Calculations on Cs2 Hf1 K2 Se4 in C222, No. 21 with DFT (LDA) (remark: doubtful) yield a hole mass (harmonic mean over directions) of 3.111 m_e.